DFT results

parallel-plate capacitor of wurtzite-type Al$_{0.67}$Sc$_{0.33}$N(0001) with both V(001) plates grounded, 8 cation planes thick, ordered alloy with zigzag chains of the rarer cation, bcc V strained to fit the film, single domain; HSE06 band edges on the r2SCAN+rVV10 line-up (remark: this method missed its lab check; the electrode is strained by up to 5.4%; an interface reacted; a band edge is near the Fermi level in r2SCAN+rVV10, so carriers may spill into the film); n-type SBH (polarization away from the interface): 1.37 eV; n-type Schottky barrier with polarisation pointing towards the interface: 0.55 eV; Φ$_p$ (P pointing away from the interface): 2.65 eV; Φ$_p$ (P pointing toward the interface): 3.47 eV
clean, flat fcc Cu(210) surface, primitive in-plane cell; LAK + Boltzmann transport (remark: the same calculation in r2SCAN missed its lab check); diffusivity of surface scattering, 1 - p (0 if perfectly specular): 0.514; (ρ$_{film}$ − ρ$_0$)·t/2 for a thick film with two identical surfaces, averaged over current directions: 6.54 μΩ cm nm; excess resistivity × film thickness per surface, thick-film limit, for current flow along [001]: 7.64 μΩ cm nm; excess resistivity × film thickness per surface, thick-film limit, for current flow along [1$\bar{2}$0]: 5.44 μΩ cm nm; surface diffuseness 1 − p of the unrelaxed structure (0 = fully specular): 0.528; (ρ$_{film}$ − ρ$_0$)·t/2 for a thick film with two identical, totally diffuse surfaces: 12.72 μΩ cm nm
Si, Re$_{Si}$ defect, energetically preferred configuration in each charge state; HSE06 hybrid DFT; Ω$_{rel}$ at q = 0: 1.9 Å³; min. slope of formation energy vs. (001) biaxial tensile strain across orientational variants of the defect, charge 0: -23 meV/%; biaxial strain coefficient of the defect formation energy ((001) plane, tensile positive), highest value over all orientations, charge state 0: 2 meV/%; rate of change of the formation energy with uniaxial-stress tensile strain along [110], q = 0, lowest value over orientations: -11 meV/%; highest slope of formation energy vs. tensile strain among defect orientations, uniaxial stress along [110], charge 0: 1 meV/%
antipolar o-HfO$_2$ (211) film (Pbca, freestanding, 5 cation layers thick), hkl relative to a 10.0 Å × 5.2 Å × 5.0 Å cell, unpassivated; r2SCAN+rVV10 (remark: not checked against measurements; the k-mesh can miss a band edge); electron affinity measured from the bulk E$_C$ to the mean of the two surface vacuum levels: 2.74 eV
h-BN [P6$_3$/mmc], In$_{B}$ defect, Δμ$_i$ = 0 for all elements, relative to the elemental phases; HSE06 hybrid DFT (remark: not checked against measurements); midgap formation energy: 7.48 eV; equilibrium charge state for a mid-gap Fermi level: 0.00 e; defect formation energy ΔH$_D$,q (q = +1, E$_F$ = E$_V$): 6.92 eV; defect formation energy ΔH$_D$,q (q = 0, E$_F$ = E$_V$): 7.48 eV; defect formation energy ΔH$_D$,q (q = -2, E$_F$ = E$_V$): 15.63 eV
amorphous InGaZnO$_4$ with a low mass density of 5.53 g cm⁻³, O atom (bonded to 1 Ga and 2 Zn; 3.55 Å from the defect) at interstitial H (charge -1; as a hydroxyl; nearest metals Zn at 2.4 Å, In at 2.5 Å, In at 2.5 Å, In at 2.6 Å and Ga at 2.9 Å); r2SCAN meta-GGA (remark: not checked against measurements; a learned potential made the glass; it may ionize in a larger cell; metals trap two of the electrons, and in HSE06 such forms are almost never as stable as charge +1; without the cell's charged background, about 0.2 eV higher per unit of positive charge; with the core hole its sign may differ); ΔE$_B$(O 1s, initial state) with respect to the pristine-film O average: -0.16 eV; change in the atom's initial-state O 1s binding energy on introducing the defect: 0.05 eV
polar Pca2₁ phase of HfO$_2$ with 3.12 cat.% Cd and compensating vacancies on 1.56% of O sites, fully relaxed Hf$_{31}$CdO$_{63}$ supercell, one special quasi-random structure; HSE06 hybrid DFT (remark: not checked against measurements); calculated bandgap (counting any defect levels): 4.81 eV
amorphous indium gallium zinc oxide with an atomic ratio of In:Ga:Zn = 1:3:2, O atom (bonded to 2 In and 2 Ga; 3.56 Å from the defect) at an O vacancy holding one H (charge +1; as H on metal; the missing O was bonded to 2 In, 1 Ga and 1 Zn; nearest metals In at 2.1 Å, In at 2.2 Å, Ga at 2.2 Å, Zn at 2.6 Å and Zn at 3.6 Å); HSE06 on r2SCAN geometries (remark: such values missed their lab check; a learned potential made the glass); C_Q(¹⁷O): 2.93 MHz
Co–CO bond cleavage in gas-phase Co(CO); ωB97M-V//ωB97X-D3(BJ) (remark: not checked against measurements; spin-contaminated); bond dissociation energy (BDE) at 0 K: 1.00 eV
gaseous W(iPr)Cl5, name: pentachloro(isopropyl)tungsten; binary-encounter-Bethe (BEB) theory on Hartree-Fock orbitals with an ωB97M-V threshold (remark: not checked against measurements; Hartree-Fock's electronic state may differ from DFT's); rate coefficient for ionization by electron impact (Maxwell–Boltzmann distribution, k_BT_e = 2 eV): 4e-16 m³/s; rate coefficient for ionization by electron impact (Maxwell–Boltzmann distribution, k_BT_e = 3 eV): 3.9e-15 m³/s; rate coefficient for ionization by electron impact (Maxwell–Boltzmann distribution, k_BT_e = 5 eV): 3e-14 m³/s; rate coefficient for ionization by electron impact (Maxwell–Boltzmann distribution, k_BT_e = 10 eV): 1.7e-13 m³/s
α-cristobalite SiO2(101) with 4.9 OCH3 per nm², band of the umbrella of CH3 bonded to O (mixed with the antisymmetric deformation of CH3 bonded to O; 8 modes per cell), 1.6 nm² cell; r2SCAN+rVV10 (remark: such values missed their lab check in r2SCAN+rVV10); ν̃_harm of the band's lowest-wavenumber component: 1468 1/cm; harmonic wave number of the uppermost mode in the band: 1475 1/cm
bare TiN(100) versus amorphous SiO2 with 4.1 OH per nm², initial uptake of tricarbonyl(trimethylenemethane)ruthenium after the inhibitor hexanethiol (100 Pa; a layer with a one-molecule gap in each cell wherever it stays), precursor at 10 Pa; transition-state theory on r2SCAN+rVV10 (no better than guessing on published processes) (remark: this method missed its lab check on sticking probabilities; first steps on ideal surfaces, not a film's selectivity; one patch of a glass that a learned potential made; the limits are for a further step that takes 1 s or no time; the reference surface relaxed to a lower form; the slab has a lower form; this approach missed its lab check on selectivity; uptake on TiN(100) is rough); lower end of the estimated range of log10 of the TiN(100) versus SiO$_2$ uptake-rate ratio at 150 °C: -27.6; lower end of the estimated range of log10 of the TiN(100) versus SiO$_2$ uptake-rate ratio at 250 °C: -22.5; lower end of the estimated range of log10 of the TiN(100) versus SiO$_2$ uptake-rate ratio at 350 °C: -19.0; log10(r_TiN(100)/r_SiO$_2$) upper bound (150 °C): -19.5; log10(r_TiN(100)/r_SiO$_2$) upper bound (250 °C): -14.4; log10(r_TiN(100)/r_SiO$_2$) upper bound (350 °C): -10.2